Simulation summary

Crystal, Symmetry, Theory, ε1 at 633 nm, Imaginary part of the dielectric function at 633 nm
NdPtGa, Pnma, DFT-r2SCAN, -3.5, 12
Cu8Sn, I4/mmm, DFT-r2SCAN, -12, 5.3